At the PBE level, Vac(Ga)⁰ in ordered Ga₀.₅Al₀.₅P [P4̄m2] (relative to the pure elements, supercell of 32 atoms) (remark: doubtful: it includes the strain energy of another functional's geometry) shows an E_f of 4.47 eV.
According to PBEsol, Ir2PdNiSi2Ge2 [Pm] has a theoretical band gap Eg of 0.00 eV.
According to HSEsol, ordered InP₀.₄As₀.₂Sb₀.₄(112̄0) surface [R3m] (4.4 Å thin film) has a theoretical direct band gap of 2.215 eV.
At the r2SCAN+D4 level, InGaAlSb₃ [P3m1] shows a theoretical HOMO-LUMO energy gap ΔEHL of 0.193 eV.
At the PW91 level, a neutral O interstitial in wurtzite ZnO [P63mc] (36-atom cell, Zn-rich) (remark: doubtful: it includes the strain energy of another functional's geometry) shows an E_f of 4.82 eV.
At the PBE+D3(BJ) level, BiSbSTe₂ [P1] shows a unit cell dimension a of 4.188 Å, a unit-cell edge length b of 7.260 Å and a unit-cell parameter c of 10.12 Å.
At the LDA level, Vac(O)⁰ (site 1 of 3) in α-BiBO (relative to the pure elements, supercell of 30 atoms) (remark: doubtful: it includes the strain energy of another functional's geometry) shows an E_f of 6.61 eV.
According to PBEsol0, Vac(Al)⁰ (site 3 of 6) in InAl₆P₇ [Cm] (42-site supercell) (remark: doubtful: the moment doesn't fit the electron count, so bands are partly filled on this k-mesh) has a theoretical largest gap near EF of 0.849 eV, a theoretical HOMO-LUMO energy gap ΔEHL of 0.000 eV, a net spin magnetization integrated over the cell of 2 μ_B and a largest on-site spin moment of 0.292 μ_B.
At the MACE-MPA-0 (machine-learned potential) level, ordered Sn₀.₅Si₀.₅O₂ [Pnc2] shows a V/N of 10.2 Å³/atom.
At the PBE level, ordered Ge₀.₂₅Si₀.₇₅ [R3m] (+1.5% in-plane biaxial strain, (0001)-oriented (pseudocubic {111})) shows a unit cell dimension a of 3.978 Å and a unit-cell parameter c of 19.03 Å.
According to PET-OMat-S (machine-learned potential), Nb substituting for Hf in HfTiN [Cmmm] (1 in 8) has a substitution energy of 0.42 eV.
At the rev-vdW-DF2 level, tetragonal tungsten silicide [I4/mmm] shows an average DOS within approximately ±0.2 eV of the Fermi level of 0.089 states/eV per atom.
At the r2SCAN+D4 level, ordered In₀.₅Ga₀.₅As₀.₅P₀.₅(112̄0) surface [P3m1] (4.1 Å thin film) shows an ionization energy of 5.78 eV.
According to LDA, Mo₂VReS₈ [Pmm2] has an average DOS within approximately ±0.4 eV of the Fermi level of 0.404 states/eV per atom.
At the PBEsol level, Y2ScIn3N6 [C2] shows a unit cell dimension a of 5.794 Å, a unit-cell edge length b of 9.857 Å, a unit-cell parameter c of 5.793 Å and an angle between the a and c axes of the conventional cell of 110.0 deg.
At the PBEsol level, a neutral Mg vacancy in MgMn3Te4 [P-4m2] (32-atom cell) (remark: doubtful: the moment doesn't fit the electron count, so bands are partly filled on this k-mesh) shows a net spin magnetization integrated over the cell of 1.408 μ_B and a largest on-site spin moment of 4.031 μ_B.